Calculated properties

Calculations on MnMoZr (Imma, no. 74) with r2SCAN meta-GGA yield a G of 66 GPa and an E-modulus of 172 GPa.
With r2SCAN meta-GGA, we obtain for Au2PdFe (P4/mmm, no. 123) a G of 39 GPa and an E-modulus of 109 GPa.
Calculations on Nb3TiYCa3O12 (Pc, no. 7) with r2SCAN meta-GGA yield a G of 74 GPa and an E-modulus of 196 GPa.
Calculations on Co3W2Si (P63/mmc, no. 194) with r2SCAN meta-GGA yield a G of 174 GPa and an E-modulus of 441 GPa.
With r²SCAN+rVV10, we obtain for HgAuSrNaAs2 (Pmma, no. 51) a G of 25 GPa and an E-modulus of 64 GPa.
Calculations on ScFe3O6 (Ia-3, no. 206) with r²SCAN+U yield a G of 81 GPa and an E-modulus of 214 GPa.
With r²SCAN+U, we obtain for ferrous molybdate (P2/c, no. 13) a G of 43 GPa and an E-modulus of 118 GPa.
Calculations on Nb6InTe3Se5 (P-6, no. 174) with r2SCAN meta-GGA yield a G of 47 GPa and an E-modulus of 119 GPa.
Calculations on YLaH4 (P4/nmm, no. 129) with r2SCAN meta-GGA yield a G of 46 GPa and an E-modulus of 114 GPa.
Calculations on PtCo7B (F-43m, no. 216) with r2SCAN meta-GGA yield a G of 89 GPa and an E-modulus of 235 GPa.
With r²SCAN+rVV10, we obtain for AuIn2Bi (P-3m1) a G of 15 GPa and an E-modulus of 43 GPa.
With DFT-LDA, we obtain for Bi7Rh7V6 (R3, no. 146) a G of 36 GPa and an E-modulus of 99 GPa.
Calculations on Cu2YBaO5 (P4/mmm, no. 123) with r2SCAN meta-GGA yield a G of 72 GPa and an E-modulus of 187 GPa.
With r2SCAN meta-GGA, we obtain for n = 2 Ruddlesden–Popper Ti2Sr3O7 a G of 93 GPa and an E-modulus of 232 GPa.
Calculations on AlBeMn4B4 (Pmma, no. 51) with r2SCAN meta-GGA yield a G of 147 GPa and an E-modulus of 326 GPa.
With r2SCAN meta-GGA, we obtain for reidite (zirconium orthosilicate) (I41/a, no. 88) a G of 115 GPa and an E-modulus of 298 GPa. In experiments on ZrSiO4 (zircon, I41/amd), the shear modulus is 108.92 GPa (single crystal, 298 K, Hill average from single-crystal elastic constants, ultrasonic pulse) and the Young's modulus is 195 GPa (298 K).